DFT results

At the RPBE level, interstitial O at the coincidence interface of B20 CoSi(001) with bcc Ta(110) (1.15 nm² of interface per solute atom, supercell with 6:15 surface cells, rotation angle 1°, in-plane strains in Ta of 2.7% and -3.2%) (remark: not checked against measurements; an idealized interface, with no sites tried inside the Ta; the interface was relaxed in a higher electronic state) shows a minimum segregation energy over all sites, referenced to an interstitial site in bulk CoSi (negative = attractive) of -4.81 eV.

According to DFT-r2SCAN, interstitial C at the coincidence interface of tetragonal MoSi2(110) with TiN(001) (1 solute per 1.06 nm², 6:12 surface unit cell match, twist angle 1.7°, TiN strain 2.7% and -3.8%) (remark: not checked against measurements; an idealized interface, with no sites tried inside the TiN) has a ΔE_FS of an interstitial solute, bulk MoSi₂ site to MoSi₂ fracture surface (negative if bound) of -4.33 eV.

At the DFT-PBEsol level, an ordered alloy with arsenic at a site fraction x = 1/8 on the nitrogen sublattice of AlN (#186) (wurtzite phase, neutral Al₈N₇As cell with P3m1 symmetry, under uniaxial tensile stress in the [0001] direction) shows a Cauchy stress at 11.2% tensile strain of 26.9 GPa, a Cauchy stress at 11.9% tensile strain of 27.2 GPa and a Cauchy stress at 12.2% tensile strain of 27.2 GPa.

At the DFT-r2SCAN level, self-trapped holes (a peroxide at charge +2) in amorphous InGaZnO4 of low density (5.53 g/cm³) (Fermi level at the conduction band minimum, against the perfect film) (remark: a learned potential made the glass; not checked against measurements, and a related check on crystals missed) shows a standard deviation over sites at the top of the valence band of the formation energy (charge +2) of 0.35 eV.

At the harmonic transition-state theory on r2SCAN+rVV10//rev-vdW-DF2 level, the reaction Co(CH₃N(CH₃)CH₂CHN(CH₃)CH₃)* → Co* + CH₃N(CH₃)CH₂CHN(CH₃)CH₃* on Al/Co-terminated CoAl(110) (remark: the same calculation in rev-vdW-DF2 missed its lab check on barriers; the energy of spin polarization is rev-vdW-DF2's; may be too high, as its change with spin is borrowed; the slab's lower magnetic state isn't used) shows a log10 k_f(200 °C) in s⁻¹ of -2.8, a log10 k_f(300 °C) in s⁻¹ of -0.2 and a log10 k_f(400 °C) in s⁻¹ of 1.5.

At the RPBE on r2SCAN+rVV10 geometries level, a (001)-oriented SrRuO₃/P4mm-PbZr₀.₅Ti₀.₅O₃/SrRuO₃ heterostructure with RuO₂-terminated electrodes under short-circuit boundary conditions (17 cation planes thick, ending in PbO, ordered alloy, cubic perovskite SrRuO3 strained to fit the film, abrupt single-domain model) (remark: not checked against measurements; sensitive to spin) shows an out-of-plane electric field in the film (negative when opposite to the polarization) of -3.2 MV/cm.

According to rev-vdW-DF2, BCl2 adsorbed on Ir(111) has an adsorbate net charge from Bader charge analysis of -0.01 e, an adsorbate-induced work function change, one adsorbate per 1.03 nm² of -0.02 eV and a highest harmonic wavenumber of the adsorbate of 745 1/cm.

According to r2SCAN+rVV10, the band of the bend of GaH bonded to three N (9 modes per cell) on GaN(0001), with H on three in four of the top Ga atoms (1.0 nm² surface cell) (remark: the slab has an unscreened polarization field) has a mean harmonic wavenumber weighted by IR intensity of 550 1/cm and a ν̃_harm with H replaced by ²H of 390 1/cm.

According to transition-state theory on HSE06-D3(BJ)//r2SCAN+rVV10, MoCl5 adsorbed on native oxide of Co metal (wurtzite CoO(0001) model, 5.7 bridging OH groups per nm²) (supercell area 1.40 nm², p_gas = 10 Pa) (remark: not checked against measurements; includes a rearrangement of the surface) has a log10 θ_eq of the intact molecule at 250 °C, neglecting reactions of 0.0.

According to LDA on r2SCAN+rVV10 geometries, the TiC/o-Hf₀.₅Zr₀.₅O₂/TiC stack in short circuit ((001)-oriented Pca2_1 film, C-terminated (111) electrodes) (8 cation planes thick, ordered alloy, rock-salt TiC strained to fit the film, single domain, polarization counted from cubic fluorite) (remark: the same calculation in r2SCAN+rVV10 missed its lab check; an electrode reconstructed; an interface reacted; includes any change in the interface's bonding) has a ferroelectric modulation of the electron barrier height (polarisation away from minus towards the electrode) of -0.20 eV.

At the PBE0-D3(BJ) on r2SCAN+rVV10 geometries level, the reaction Si-O + H2 → Si-H + H-O of one molecule with one Si-O bond in amorphous silicon oxycarbide with 9% C and no H (modelled as Si42C10O64) (at one 1.67 Å bond picked for a low transition state, with the attacked Si bonded to 4 O, and the leaving O to 2 Si at an angle of 158° to the bond) (remark: not checked against measurements; the glass is a bond-switching model) shows an energy of the pre-reaction complex relative to the gas-phase molecule and the bare glass of -0.13 eV.

According to RPBE//rev-vdW-DF2, CH₃NCH₂* on Mo(321) (remark: the same calculation in rev-vdW-DF2 missed its lab check on binding energies) has a harmonic Gibbs free energy of adsorption at 10 Pa and 200 °C of -0.41 eV, a harmonic Gibbs free energy of adsorption at 10 Pa and 300 °C of -0.14 eV and a harmonic Gibbs free energy of adsorption at 10 Pa and 400 °C of 0.12 eV.

According to DFT-HSE06, a single N-for-O substitution in an amorphous oxide with cation composition In:Ga:Zn = 3:1:2 (original local environment of the O site: 1 Ga at 1.88 Å, 1 Zn at 1.98 Å, 2 In at 2.11 and 2.27 Å) (remark: a learned potential made the glass; not checked against measurements, and a related check on crystals missed; the RPA puts such levels lower in energy; one site in one model; may include the glass's own relaxation) has a (−/+) level's depth below the conduction band minimum of 0.91 eV.

At the r2SCAN+rVV10//rev-vdW-DF2 level, a single adsorbed H atom on Si-terminated PtSi(011), cell axes ordered b < a < c (remark: the same calculation in rev-vdW-DF2 missed its lab check) shows a formation energy relative to H₂(g) of -0.82 eV.

At the DFT-r2SCAN level, the C54 TiSi2(001) / 7.7 Cl atoms per nm² / bcc Mo(110) junction (listed from the bottom up, matched at 4:11 surface cells, strained by up to 2%, each crystal's close-packed rows turned from the last one's by 13°, with a the shortest axis and c the longest) (remark: an idealized interface; a lower structure may exist) shows an average net charge of the interlayer's chlorine atoms from Bader partitioning of -0.70 e, a d_min(Cl-Si) of 2.88 Å, a d_min(Cl-Ti) of 2.29 Å and a d_min(Cl-Mo) of 2.40 Å.

At the LAK on r2SCAN geometries level, an In atom (bonded to 5 O; 3.32 Å from the defect) at interstitial H (charge +1; as a hydroxyl; nearest metals Ga at 2.4 Å, In at 2.6 Å, Zn at 2.6 Å, Ga at 2.8 Å and In at 3.1 Å) in amorphous multicomponent oxide with In, Ga and Zn cations in a mole ratio of 3:2:1 (remark: such values missed their lab check, which had only other elements; a learned potential made the glass) shows a quadrupole coupling constant C_Q of ¹¹⁵In of -200 MHz.

At the DFT (LDA) level, Zn-doped wurtzite BeO with Zn on 16.7% of cation sites (relaxed lattice parameters and positions (zero stress), one Be₄₀Zn₈O₄₈ SQS, no configurational averaging) (remark: not checked against measurements) shows a static dielectric constant in the c-plane, strain-clamped of 7.29, an ε_33^S (static) of 8.11, an ε_∞ perpendicular to c of 3.32 and an ε_∞,∥ of 3.39.

At the DFT-PBEsol level, the band of the antisymmetric Mo-O stretch of O bonded to Mo (one mode per cell) at the reacting site after the step Si-H* + MoO2Cl2 → Si-MoO2Cl* + HCl on Si(100)-(2×1), with one H on each dimer atom (1.2 nm² cell) (remark: the product may have lower forms) shows an average length of the bonds undergoing the stretching vibration of 1.690 Å.

At the r2SCAN+rVV10 level, a Si atom (in C7H18NSi, which has no bond to the surface; bonded to N and 3 C) of reacted trimethyl(pyrrolidino)silane (turned into C7H18NSi (with H from the slab, with no bond to the surface)) on SiO₂ (amorphous, 4.1 surface OH per nm²) (surface concentration Γ = 0.69 nm⁻²) (remark: one small patch, and a learned potential made the glass; the surface is metastable, as it has a lower form; other products may be lower) shows a bond distance R(Si–N) of 1.82 Å, a Si-C bond length (min) of 1.85 Å, a Si-C bond length (max) of 1.86 Å and a height h above the top non-H atom of the adsorbate-free slab of 2.5 Å.

At the ωB97X-D3(BJ) level, the transition state of the gas-phase ligand exchange Ni(acac)2 + AlH3 → NiH(acac) + AlH2(acac) (triplet path, step 2 of 2; acac: acetylacetonate) shows a total spin population on the atoms of the first reactant of 1.81.

According to r2SCAN-D4//ωB97X-D3(BJ), the loss of I⁻ from SiHFBrI on gas-phase electron attachment to leave neutral SiHFBr (remark: not checked against measurements) has a thermodynamic threshold energy at 0 K of 0.12 eV.

According to DFT-r2SCAN, SnO₂:S (P42/mnm, 3.12% of the O sublattice, [S] = 1.7×10²¹ cm⁻³) (periodic array of neutral dopants, at the undoped r2SCAN lattice, site symmetry m, no spin-orbit coupling) (remark: not checked against measurements; another form is close in energy, and other methods may prefer it; the valence band edge is ill-defined) has a dopant-induced energy shift of the lowest-lying state split from the valence-band edge of -0.171 eV, a spectral weight of the lowest sublevel of the split valence band edge of 68 %, a doping-induced shift of the second-lowest sublevel of the split valence band edge of 0.387 eV and a spectral weight w of the second-lowest-lying state split from the VB edge of 23 %.

According to DFT-r2SCAN, an O atom (bonded to 2 In, 1 Ga and 1 Zn at 1.97 to 2.28 Å) in amorphous multicomponent oxide with In, Ga and Zn cations in a mole ratio of 2:1:3 (defect-free, melt-quenched sample 1) (remark: such values missed their lab check; a learned potential made the glass) has a ¹⁷O C_Q of -2.70 MHz and a η_Q of 0.76.

According to ωB97X-D3(BJ), gaseous Hf(NMe2)⁺ (singlet, cation of: (dimethylamido)hafnium) has a Hirshfeld charge on Hf of 0.87 e and a dimethylamido ligand charge (Hirshfeld) of 0.13 e.

According to rev-vdW-DF2, W(C2H5)Cl5 adsorbed on W(110) (remark: some starts fell apart, so it may be short-lived) has an adsorbate net charge from Bader charge analysis of -1.14 e, an adsorbate-induced work function change, one adsorbate per 1.14 nm² of -0.07 eV and a highest harmonic wavenumber of the adsorbate of 3008 1/cm.

According to B2GP-PLYP-D3(BJ)//ωB97X-D3(BJ), the gas-phase ion-pair formation e⁻ + OsCp → Os⁺ + Cp⁻ + e⁻ (remark: not checked against measurements; a structure keeps a stray imaginary mode) has a thermodynamic threshold energy at 0 K of 10.18 eV.

At the B2GP-PLYP-D3(BJ)//ωB97X-D3(BJ) level, the loss of O⁻ from SnOF on gas-phase electron attachment to leave neutral SnF (remark: not checked against measurements) shows a thermodynamic threshold energy at 0 K of 1.98 eV.

According to r2SCAN+rVV10, a free-standing (1̄01) slab of monoclinic (P21/c) ZrO₂ with 8 cation layers (with 3 adsorbed H₂O per face in a 35 Å² surface unit cell) (remark: not checked against measurements) has a surface relaxation of the metal-layer spacing d_1,2 compared with the bulk crystal (first layer outermost, mean of both surfaces) of 3.6 %, a surface relaxation of the metal-layer spacing d_2,3 compared with the bulk crystal (first layer outermost, mean of both surfaces) of 1.0 %, a surface relaxation of the metal-layer spacing d_3,4 compared with the bulk crystal (first layer outermost, mean of both surfaces) of 0.4 % and a surface relaxation of the metal-layer spacing d_4,5 compared with the bulk crystal (first layer outermost, mean of both surfaces) of 1.0 %.

According to r2SCAN+rVV10, polar orthorhombic (Pca21) HfO2 with Ti on 12.5% of the cation sites (stress-free, one quasi-random Hf28Ti4O64 cell, uniform polarization reversal with oxygen crossing the cation planes, through Pbcm) has an average relative displacement of anions and cations on polarization reversal of 0.693 Å and an effective charge of an anion over its travel of -2.04 e.

At the DFT-r2SCAN level, a free-standing [100] NW (diameter 0.48 nm) of IrAl (#221) (4-atom Al₂Ir₂ repeat unit) (remark: this method missed its lab check on elements' work functions; magnetic here, unlike the bulk, perhaps spuriously) shows a work function Φ of 4.19 eV.

At the ωB97M-V//r2SCAN+rVV10 level, the etch step (*Si)2GeF2 + HF(g) → (*Si)GeF3 + *SiH (HF breaking the Ge-Si back bond; once the site has reacted with 1 HF) on Si₀.₅Ge₀.₅(100)-(2×1) surface, each dimer atom capped by one H (initial bond lengths at one Ge site: Ge–F 1.74 and 1.76 Å, Ge–Si 2.39 and 2.39 Å, cell area 1.22 nm²) (remark: r2SCAN+rVV10 missed its lab check on barriers; one random arrangement of the alloy) shows an activation energy from the adsorbed state of 2.21 eV, a transition state energy with respect to the separated reactants of 1.78 eV and a barrier height for the reverse reaction of 2.12 eV.

At the HSE06 + Boltzmann transport with a constant mean free path level, SrMgPt (#62) (r²SCAN geometry, b < a < c setting) (remark: the same calculation in r2SCAN missed its lab check; the mean Hall coefficient's sign depends on the scattering that is assumed) shows an ordinary R_H at 295 K (H ∥ a, low-field limit, negative if electron-like) of -2.24 ×10⁻¹⁰ m³/C, a 295 K ordinary Hall coeff. (low field, B along b, − for electrons, + for holes) of 1.29 ×10⁻¹⁰ m³/C, an ordinary Hall coefficient R_0 in the low-field limit (T = 295 K, H ∥ c, negative for electrons) of -3.13 ×10⁻¹⁰ m³/C and a direction-averaged initial slope dρ_H/dB of the ordinary Hall resistivity at 295 K (negative if electron-like) of -1.36 ×10⁻¹⁰ m³/C.